Computed values

crystal & symmetry & case & functional & remark & result \\
\hline
C2 Ge3 Si3 & No. 25 & 3 GPa & N12 & - & density of states N(E) averaged over approximately E_F ± 0.2 eV 0.063 states/eV per atom \\
Au1 Co1 P2 Sr2 & No. 187 & - & r2SCAN & - & density of states N(E) averaged over approximately E_F ± 0.2 eV 0.545 states/eV per atom \\
Co7Ge & Fm-3m & - & r2SCAN & - & density of states N(E) averaged over approximately E_F ± 0.2 eV 0.681 states/eV per atom; spin polarization around the Fermi energy -48.74 %; maximum local spin moment 1.871 μ_B \\
C3 Si3 Sn2 & No. 6 & - & HSE06 & - & density of states N(E) averaged over approximately E_F ± 0.2 eV 0.158 states/eV per atom \\
Ta4FeCo & I422 & +3% shear strain between [110] and [001] & PBEsol & - & density of states N(E) averaged over approximately E_F ± 0.2 eV 1.000 states/eV per atom; strain energy 2.810 meV/atom; shear stress τ 2.004 GPa \\
C1 Ge5 Si2 & No. 35 & - & AM05 & - & density of states N(E) averaged over approximately E_F ± 0.2 eV 0.081 states/eV per atom \\
C1 N3 Ta1 Ti3 & No. 123 & - & r²SCAN+SOC & - & density of states N(E) averaged over approximately E_F ± 0.2 eV 0.380 states/eV per atom \\
TaAgCu4 & F-43m & - & PBEsol & - & density of states N(E) averaged over approximately E_F ± 0.2 eV 0.256 states/eV per atom; G_VRH 87.56 GPa; polycrystalline Young's modulus (Hill) 227.1 GPa; single-crystal elastic constant C11 283.8 GPa; single-crystal elastic constant C12 137.1 GPa; single-crystal elastic constant C44 98.60 GPa \\
Cu1 Rh2 V1 & No. 40 & - & PBEsol & - & density of states N(E) averaged over approximately E_F ± 0.2 eV 0.519 states/eV per atom; G_VRH 98.40 GPa; polycrystalline Young's modulus (Hill) 261.0 GPa; ν_H 0.326; longitudinal sound velocity v_l (polycrystalline) 6.054 km s⁻¹; shear sound speed (polycrystalline) 3.076 km s⁻¹ \\
SrAgO2 & P4/mmm & - & PBEsol & - & density of states N(E) averaged over approximately E_F ± 0.2 eV 0.155 states/eV per atom; average Fermi velocity 8.230 10⁵ m/s; G_VRH 52.80 GPa; polycrystalline Young's modulus (Hill) 135.9 GPa; single-crystal elastic constant C11 282.2 GPa; single-crystal elastic constant C12 116.4 GPa \\
In1 N4 Sc1 Zr2 & No. 65 & - & HSE06 & - & density of states N(E) averaged over approximately E_F ± 0.2 eV 0.201 states/eV per atom \\
Cd2 Ru1 & No. 123 & - & PBEsol+SOC & doubtful & density of states N(E) averaged over approximately E_F ± 0.2 eV 0.789 states/eV per atom \\
As1 Au1 Pd5 & No. 123 & - & r2SCAN & - & density of states N(E) averaged over approximately E_F ± 0.2 eV 0.438 states/eV per atom \\
Ag1 Cu5 Pt2 & No. 123 & - & LDA & - & density of states N(E) averaged over approximately E_F ± 0.2 eV 0.405 states/eV per atom \\
Ca1 Cu1 Zn1 & No. 74 & - & N12 & - & density of states N(E) averaged over approximately E_F ± 0.2 eV 0.589 states/eV per atom \\
C1 N2 Nb2 Zr1 & No. 107 & - & r2SCAN & - & density of states N(E) averaged over approximately E_F ± 0.2 eV 0.304 states/eV per atom; free-carrier plasma energy averaged over all directions 7.229 eV; in-plane Drude plasma frequency 8.764 eV; ω_p ∥ c 1.783 eV; ρ × λ (directional average) 8.330 10⁻¹⁶ Ω m²; resistivity–mean free path product in the basal plane 5.696 10⁻¹⁶ Ω m² \\